Q: What does r2SCAN+rVV10//rev-vdW-DF2 give for the surface reaction CH₃C(CH)CH₂_ads → CH₂C(CH)CH₂_ads + H_ads on single-crystal Ru(10-15) (remark: the same calculation in rev-vdW-DF2 missed its lab check)?
A: The activation energy (Ea) relative to the adsorbed reactant state is 0.02 eV.